Compound  Space group  Functional  Result
O7PbSr3Ti  I4mm, No. 107  DFT (LDA)  calculated direct band gap 2.013 eV
Nb2Rh3  Immm  DFT-PBEsol  density ρ 10.91 g/cm³; mean NN distance 2.708 angstrom; cell parameter a 2.819 angstrom; b 3.758 angstrom; lattice constant c 14.20 angstrom; mean distance between the niobium site and the 12 closest atoms 2.781 angstrom
Cu4GeTe5  R-3m, No. 166  PET-OMat-S (machine-learned potential)  bulk modulus B0 66 GPa
BrHOSr  P63mc, No. 186  DFT-HSE06  me* 0.36 m_e